Simulation summary

tetragonal Ba$_2$SnZrO$_6$ in #123
functional: PBEsol
mean atomic volume: 14.4 Å³/atom

tetragonal V$_{13}$Co$_3$ in #123
functional: PBEsol
formation energy: -0.12 eV per atom

CdHg4Se5 in Imm2
functional: PBEsol
Hill shear modulus: 14.48 GPa
isotropic Young's modulus in the Voigt–Reuss–Hill (VRH) scheme: 39.73 GPa
Poisson's ratio ν$_H$ in the Hill approximation: 0.372
longitudinal sound speed in the polycrystalline material: 3.067 km/s
transverse acoustic velocity v$_T$ in polycrystalline form: 1.387 km/s
Debye characteristic temperature from elastic data: 151.8 K

Ga2PAs in P3m1, on the lattice of Al2PAs
functional: PET-OMat-S (machine-learned potential)
c$_{44}$: 35.23 GPa
Poisson's ratio ν$_H$ in the Hill approximation: 0.245
longitudinal sound speed in the polycrystalline material: 5.190 km/s
transverse acoustic velocity v$_T$ in polycrystalline form: 3.017 km/s
Debye characteristic temperature from elastic data: 354.8 K

LiNbO3-type MgSiO$_3$
functional: RPBE
remark: doubtful: it includes the strain energy of another functional's geometry
formation energy: -2.36 eV per atom
measured: MgSiO3 (enstatite, Pbca): formation enthalpy -1548.9 kJ/mol (298 K)

rhombohedral Al$_2$RuFeO$_6$ in #146, +0.75% biaxial strain in the (0001) plane
functional: PBEsol
remark: doubtful
magnetic moment per atom: 0.33 μB/atom

orthorhombic ordered Sn$_{0.25}$Ge$_{0.5}$Si$_{0.25}$O$_2$ in #35
functional: PET-OMat-S (machine-learned potential)
mean atomic volume: 10.0 Å³/atom

CsF, free-standing 2D crystal
functional: r2SCAN
calculated band gap: 5.12 eV